First-principles data

- CF2 on hydroxylated α-Al2O3 (1-102) with 4.1 on-top OH and 4.1 bridging OH groups per nm², intact molecule, surface coverage 0.82 nm^-2: r2SCAN+rVV10 (remark: at best metastable, as a reacted form is lower in r2SCAN+rVV10) shortest bond from adsorbate C to surface Al 2.14 Å, shortest bond from adsorbate C to surface O 1.51 Å, shortest H···F hydrogen-bond distance (surface O-H donor) 2.17 Å, largest C-F bond length change upon adsorption 0.070 Å
- Al(CH3CH(CH2)CH3)3Cl adsorbed on Al/Cu-terminated η2-CuAl(001) (axes b < c < a): rev-vdW-DF2 shortest C–Al bond length between adsorbate and surface 2.51 Å, shortest Cl–Al bond length between adsorbate and surface 2.31 Å, largest Al-C bond length inside the adsorbate 2.05 Å, r_max(C–C), adsorbate-internal bonds 1.54 Å, r(Al–Cl) within the adsorbate 2.40 Å
- Ru(chd)(CO)3 adsorbed on Al-terminated RuAl(100) precovered with 1.9 CH3CH(CH2)CH3 per nm², 1.61 nm² cell, chd: 1,3-cyclohexadiene: rev-vdW-DF2 shortest C–Al bond length between adsorbate and surface 2.07 Å, shortest O–Al bond length between adsorbate and surface 1.93 Å, largest Ru-C bond length inside the adsorbate 2.26 Å, r_max(C–C), adsorbate-internal bonds 1.53 Å, largest C-O bond length inside the adsorbate 1.29 Å
- CH3NCH2 on the (101) face of Al/Cu-terminated θ-CuAl2: rev-vdW-DF2 shortest C–Al bond length between adsorbate and surface 2.00 Å, shortest N–Al bond length between adsorbate and surface 1.92 Å, shortest N–Cu bond length between adsorbate and surface 2.07 Å, largest C-H bond length inside the adsorbate 1.11 Å, largest C-N bond length inside the adsorbate 1.48 Å
- CH3/Cl-covered γ-TiAl(110) (Al-terminated, 8.8 Cl/nm²), 1.37 nm² surface supercell: rev-vdW-DF2 (remark: the surface itself rearranges; the layer has a lower arrangement that the search missed; the search may have missed a lower arrangement of the layer; may include a further rebuilding of the surface; the layer is metastable) shortest C–Al bond length between adsorbate and surface 1.96 Å, r(C–H) within the adsorbate 1.10 Å
- adsorbed CO2 on bare Al(111), intact molecule, surface coverage 0.91 nm^-2: r2SCAN+rVV10 (remark: at best metastable, as a reacted form is lower in r2SCAN+rVV10) shortest bond from adsorbate C to surface Al 2.06 Å, shortest bond from adsorbate O to surface Al 1.85 Å, largest C-O bond length change upon adsorption 0.141 Å